DFT results

Calculations on the reaction iPrOH → C3H7O* + H* (by C-H scission; iPrOH = isopropanol) on bare Cu(111) (0.88 nm² cell) with r²SCAN+rVV10 (remark: a structure isn't fully relaxed) yield a C-H distance at the transition state (a bond that the reaction breaks) of 2.30 Å and a lower bound on the transition state's imaginary frequency of 95 cm-1.